DFT results

formula & space group & case & functional & remark & result \\
\hline
3C-SiC & F-43m & W on Si's site, charge +1, 1 unpaired electron, no free-carrier scattering & r2SCAN + T-matrix and Boltzmann transport & this method missed its lab check on dopants that give free carriers; the defect's scattering is probably a little low; leaves out scattering by the defect's spin or reorientation; rough, as it's largely extrapolated to long waves; the force constants are rough & phonon thermal conductivity at 300 K and a defect density of 1 × 10²¹ cm⁻³ 41.9 W/mK \\
NbSi$_{2}$ & #180 & substitutional In on the Nb site & PBEsol on r2SCAN geometries & not checked against measurements & defect formation energy of dissolved In, chemical potentials fixed by bulk In and bulk Nb 4.57 eV \\
clean Cu(111) + 18.2 Cl/nm² & - & recoil ejection of CuCl from the surface, kick along the outward normal to the entire CuCl group with the ligands it shares with neighbours, 1 Cu–Cu, 3 Cu–Cl and 2 Cl–Cu surface bonds, Cu 1.75 Å beneath the top atom, cell area 0.66 nm², 0 K & r2SCAN+rVV10 on r2SCAN geometries & the same calculation in r2SCAN missed its lab check on differences between elements' cohesive energies & ΔE for removal of neutral CuCl to infinity (all atoms frozen) 4.04 eV \\
Al8SbAs7 & F-43m & Sc on Al's site, an ordered alloy, on the 16e site with 4 As neighbours at a mean 2.48 Å & r2SCAN with HSE06 band edges & - & only stable charge state q 0.00 e \\
layered hexagonal (held flat) GaN with Li on 12.5% of the cation sites and Ta on 12.5% of the cation sites & - & stress-free, one quasi-random Ga36Li6Ta6N48 cell & PBEsol & not checked against measurements & cell parameter a 3.358 angstrom; unit-cell edge c 4.643 angstrom \\
Mo((CH3)3CN)2Cl2 adsorbed on Mo(110) precovered with 6.8 Cl per nm² & - & 1.75 nm² cell & rev-vdW-DF2 & this method missed its lab check on clean surfaces; a ligand has nearly left the adsorbed molecule & E$_{ad}$ (negative = bound) -1.98 eV \\
Al2O3 on 4H-SiC(0001) & - & Si atom (bonded to 4 C at 1.87 to 1.94 Å; 3.0 Å from the defect's centre; 3.4 Å into the 4H-SiC from the interface at the Si face (0001) of 4H-SiC) at interstitial H (charge +1; 4.6 Å into the 4H-SiC from the interface at the Si face (0001) of 4H-SiC) in a stack & r2SCAN ΔSCF on HSE06 geometries & atoms' shifts narrowly missed their lab check; one small model of the interface; the frozen core made Si's shifts 12% too large in test molecules & ΔBE(Si 2p) vs. the interior average of defect-free 4H-SiC 0.90 eV \\
monoclinic HfO$_{2}$ & #14 & substitutional Al on the Hf site complexed with an O-site vacancy, O site type: 3 × Hf at mean 2.08 Å, spin polarization 1 μB at q = 0 and 0 μB at q = -1, metastable minimum used for q = -1 & r2SCAN & - & configuration coordinate displacement ΔQ for the 0/-1 transition 3.09 amu^½ Å; maximum atomic displacement between charge states 0 and -1 0.19 angstrom \\
H interstitial in amorphous Sn-Zn-O (Sn:Zn = 1:1) & - & per-site values, averaged & DD-PBE0 & a learned potential made the glass; not checked against measurements; some of its traps are shallow in r2SCAN, and may ionise in a larger cell & reaction energy ΔE for converting the hydride to OH beside two trapped electrons in the -1 charge state -0.77 eV \\
Ti$_{2}$N & #136 & interstitial Cl (Cl$_\text{i}$) diffusion, Cl kicks out a host N in its rest configuration, highest-energy saddle point for 3D diffusion, 6×Ti around Cl, displaced host N & r2SCAN & - & Cl LVM energy (lowest of 3 modes, fixed host) 45 meV; energy quantum of the second-highest of the three localised chlorine vibrations with the host held fixed 49 meV; vibrational quantum hν of Cl in a rigid host (stiffest of three modes) 52 meV \\
Si & - & substitutional Te, N$_{defect}$ = 1E+20 cm-3, zero defect charge & PBEsol (partly with r2SCAN force constants) + T-matrix and Boltzmann transport & the same calculation in r2SCAN missed its lab check; rough, as its electronic state depends on the k-points; sensitive to a small gap between the defect's levels & lattice thermal conductivity κ$_{L}$ at 300 K for a boundary mean free path of 20 nm 11.2 W/mK; lattice thermal conductivity κ$_{L}$ at 300 K for a boundary mean free path of 100 nm 18.8 W/mK; lattice thermal conductivity κ$_{L}$ at 300 K for a boundary mean free path of 1000 nm 26.0 W/mK \\
β-ZrF$_{4}$ ($\bar{1}$11) facet & - & reaction Zr* + 4 F* + 3 SiI4(g) → Zr vacancy + ZrFI3(g) + 3 SiFI3(g) at a top Zr atom (originally bonded to 6 F), A = 1.80 nm² per surface cell & RPBE//r2SCAN+rVV10 & r2SCAN+rVV10 missed its lab check on which materials etch & energy change of the overall reaction per etched atom 0.14 eV \\
InGaZnO$_{4}$ & #10 & substitutional W on the In site complexed with an O self-interstitial, cation-ordered structure, In site coordinated by 6 O, average distance 2.19 Å, total magnetic moment 0 μB for q = +3 and 1 μB for q = +2, metastable configuration for q = +2 & HISS & one charge is never the lowest (negative U); such values missed their lab check & emission bandwidth at 0 K for hole capture by a center of charge +2 0.45 eV \\
β-Ga$_{2}$O$_{3}$ & #12 & substitutional Be on the Ga site complexed with Li in an interstitial position, charge +1, spin 1/2, on the Ga site with 4 O at a mean 1.84 Å, about Cs symmetry, nucleus: O with 1 Li at 1.97 Å and 2 Ga at 2.07 to 2.08 Å, with the most spin & HSE06 & - & a$_{iso}$(¹⁷O) -46.8 MHz; anisotropic ¹⁷O hyperfine coupling constant b (A∥ = a + 2b) -127 MHz; ¹⁷O nuclear quadrupole coupling e²Qq/h -15.0 MHz; electric field gradient asymmetry parameter 0.03; spin density integrated over the atom's Voronoi cell 0.850 electrons; integrated s spin density inside the atomic PAW sphere 0.012 electrons \\
MgZn$_{7}$Se$_{8}$ & #216 & substitutional C on the Mg site, alloy with an ordered atomic arrangement & DD-RSH-CAM & - & (+/2+) CTL above the VBM 1.29 eV; (+/2+) CTL below the CBM 1.91 eV; (0/+) CTL above the VBM 1.99 eV; (0/+) CTL below the CBM 1.21 eV \\
clean Au(111) surface & - & surface Au atom (bonded to 9 Au, and to Cl of the adsorbate; level with the adsorbate-free surface's top heavy atom; one of 3 alike) beside the adsorbed product of the step TiCl4 → TiCl3* + Cl*, adsorbate coverage of 0.86 per nm² & RPBE ΔSCF on r2SCAN+rVV10 geometries & its lab check passed, but had no case like this; the real surface's full reconstruction is left out; the product may have lower forms & Au 4f7/2 core-level binding energy (CLBE, Fermi-level reference, aligned to one measured peak) 83.54 eV; gold 4f7/2 core-electron binding energy shift (ΔCEBE) from the same level in the substrate -0.40 eV \\
Si4O5N2 on Si(001) & - & Si atom (bonded to 2 O at 1.62 to 1.63 Å and 2 Si at 2.37 to 2.42 Å; bonded to the added O; 0.9 Å into the Si from the interface) at a regular Si-Si bond with added O (charge 0; 0.9 Å into the Si from the interface) in a stack & HSE06 & one small model of the interface & IAO atomic charge of silicon in the electronic ground state 1.06 e \\
Se-site Ru in free-standing 2H-MoSe$_{2}$ single layer & - & - & HSE06 & a hybrid suits the metal reservoir poorly; a lower bound, as the guest's own compounds aren't counted; not checked against measurements & E$_{form}$ (neutral, Mo-rich, hcp Ru reservoir) 2.94 eV; E$_{form}$ (neutral, Se-rich, hcp Ru reservoir) 4.10 eV \\
CH$_{3}$CH$_{2}$OH* → CH$_{3}$CHOH* + H* on Ru(0001) with 0.6 p-cymene molecules per nm² preadsorbed & - & 1.59 nm² cell, cymene: p-cymene & rev-vdW-DF2 & this method missed its lab check on clean surfaces' barriers; any barrier to entering the layer is left out & transition-state level on the energy profile, with the gas-phase reactant as zero -0.10 eV \\
bimolecular gas-phase exchange WBr5 + SiH2Cl2 → WBr4Cl + SiH2BrCl & - & - & transition-state theory with Eckart tunneling on PBE0-D3(BJ)//ωB97X-D3(BJ) & not checked against measurements; strong spin-orbit coupling is left out & log10 of the high-pressure-limit rate constant (cm³ molecule⁻¹ s⁻¹) at 100 °C -23.8; log10 of the high-pressure-limit rate constant (cm³ molecule⁻¹ s⁻¹) at 200 °C -22.1; log10 of the high-pressure-limit rate constant (cm³ molecule⁻¹ s⁻¹) at 300 °C -20.9; log10 of the high-pressure-limit rate constant (cm³ molecule⁻¹ s⁻¹) at 400 °C -20.1 \\
gadolinium-doped wurtzite GaN (33.3% of cation sites) & - & (0001) film, -1% biaxial strain, one Ga$_{32}$Gd$_{16}$N$_{48}$ SQS, lowest-barrier unconstrained switching path found, 48 f.u. & r2SCAN+rVV10 & not checked against measurements; may be too low & energy barrier to polarisation reversal, ΔE$_{b}$ 50.7 meV per formula unit \\
indium substituting for hafnium near the interface of amorphous HfO$_{2}$ on amorphous In$_{3}$GaZn$_{2}$O$_{8}$ & - & depth 2.1 Å in a-HfO$_{2}$ from interface 1, CN(O) = 8, E$_{F}$ at the a-In$_{3}$GaZn$_{2}$O$_{8}$ VBM, chemical potentials from tetragonal In and hcp Hf & HSE06 & one site in one model; a hybrid's energy for a metal is a doubtful reference; not checked against measurements & defect formation energy in charge state +1 6.81 eV; defect formation energy in charge state 0 8.06 eV; defect formation energy in charge state -1 8.76 eV \\
amorphous GaZnO_x (Ga/Zn = 2/1) & - & Ga atom (bonded to 4 O; 3.19 Å from the defect) at an O vacancy holding one H (charge +1; as H on metal; the missing O was bonded to 2 Ga and 1 Zn; nearest metals Ga at 1.9 Å, Zn at 2.0 Å, Ga at 2.5 Å, Ga at 2.5 Å and Zn at 3.5 Å) & HSE06 on r2SCAN geometries & such values missed their lab check; a learned potential made the glass; includes a lasting rearrangement of the glass & ⁷¹Ga NMR quadrupolar coupling parameter C_Q 19.1 MHz \\
encounter complex in the gas-phase protolytic reaction of WO$_{2}$Cl$_{2}$ with PH$_{3}$ yielding WO$_{2}$(PH$_{2}$)Cl and HCl & - & S = 0 & ωB97X-D3(BJ) & - & r_W–Cl (bond cleaved in the reaction) 2.37 angstrom; Mayer bond order (MBO) of the W–Cl bond cleaved during the reaction 0.86; r_H–P (bond cleaved in the reaction) 1.40 angstrom; Mayer bond order (MBO) of the H–P bond cleaved during the reaction 0.95; W-P internuclear distance for the bond formed in going from reactants to products 2.57 angstrom; W–P Mayer BO (bond made in the reaction) 0.59 \\
porous OSG (SiCOH) network of composition Si$_{27}$C$_{18}$O$_{45}$H$_{54}$ with three Si atoms for every two methyl groups & - & one NO molecule, at the bottleneck of one simulation cell, centered 2.66 Å from the nearest atom of the unperturbed glass, shortest guest–host contact N···H 2.71 Å & r2SCAN on r2SCAN+rVV10 geometries & not checked against measurements; the glass is a bond-switching model; the search can miss sites where the gas takes an electron or reacts; the top is approximate, as no saddle converged & overall permeation barrier along the optimal minimum-energy path (MEP) through the glass, referenced to the isolated gas species -0.05 eV; migration energy E$_{m}$ (deepest site to the peak of the lowest-barrier path across the glass) 0.04 eV \\
missing O atom near the interface of amorphous HfO$_{2}$ with amorphous In$_{2}$O$_{3}$ & - & at a depth of 4.1 Å in amorphous HfO$_{2}$ from interface 1, 4-fold coordinated by Hf, E$_{F}$ = E$_{VBM}$ of a-In$_{2}$O$_{3}$, relative to molecular O$_{2}$ & r2SCAN & one site in one model; the defect moves or rebonds away from this site; a lower structure may be missing; not checked against measurements & defect formation energy in charge state +2 -0.32 eV \\
perovskite BaZrO3 with 2 N for O and 1 O vacancy in 8 formula units & - & lowest arrangement found, stress-free, space group Pm & r2SCAN+rVV10 & not checked against measurements & mean distance between barium and its coordinating neighbours 2.954 angstrom; shortest Ba bond length 2.758 angstrom; effective coordination number of Ba 11.2; maximum atomic displacement of Ba relative to its ideal position 0.07 angstrom; mean distance between zirconium and its coordinating neighbours 2.096 angstrom; shortest Zr bond length 1.938 angstrom \\
Hf(NH)I$_{2}$* + H* -> Hf(NH)I* + HI* on Hf/N-terminated HfN (100) & - & - & harmonic transition-state theory on r2SCAN+rVV10//rev-vdW-DF2 & the same calculation in rev-vdW-DF2 missed its lab check on barriers; a lower minimum lies just before the saddle; the saddle is mainly another motion than the bond's breaking; a reactant or product has no intact minimum & log10 of the forward rate constant in s⁻¹ at 200 °C, per site at unit coverages -22.4; log10 of the forward rate constant in s⁻¹ at 300 °C, per site at unit coverages -16.1; log10 of the forward rate constant in s⁻¹ at 400 °C, per site at unit coverages -11.6 \\
Si at the Σ11 (332)[1$\bar{1}$0] STGB in fcc Al & - & occupying Al lattice sites, 0.89 solutes per nm² & r2SCAN & - & minimum Si–Al separation 2.59 angstrom; dilation normal to the GB plane relative to the clean GB -0.04 angstrom \\
the fourth transition state in the aqueous cleavage of the Ti-O bond of Ti(OH)3-OTi(OH)3 (a cluster model of TiO2) by HF2⁻ with NH4⁺ & - & 3 further explicit waters, etchant at 1 mol/L, its parts already together, a path on which the metal first binds the new group; at this point: Ti-O breaks & ωB97M-V/SMD//B3LYP-D4 & - & Wiberg index of the scissile Ti–O bond to the leaving group 0.07; IAO net charge q(Ti) of the central atom 1.57 e; net atomic charge of the leaving O from IAO population analysis -0.83 e \\
amorphous InZnO_x (In/Zn = 1/5) & - & Zn atom (bonded to 4 O; 3.77 Å from the defect) at an O vacancy (charge +2; the missing O was bonded to 4 Zn; nearest metals Zn at 1.9 Å, Zn at 2.0 Å, Zn at 2.1 Å, Zn at 2.9 Å and Zn at 3.3 Å) & r2SCAN & such values missed their lab check; a learned potential made the glass & ⁶⁷Zn quadrupole coupling constant (C_Q) 25.0 MHz; quadrupolar asymmetry parameter η$_{Q}$ 0.73 \\
TS2 of Si-N bond cleavage in the SiBN model cluster SiF$_{3}$-NHBH$_{2}$ under aqueous acid hydrolysis with H$_{3}$O⁺ & - & 3 further explicit waters, etchant at 1 mol/L, associative path; at this point: Si-O forms & ωB97M-V/SMD//B3LYP-D4 & - & Wiberg index of the scissile Si–N bond to the leaving group 0.69; IAO net charge q(Si) of the central atom 2.00 e; net atomic charge of the leaving N from IAO population analysis -0.97 e; Wiberg bond order (WBO) of the forming silicon–oxygen bond 0.05 \\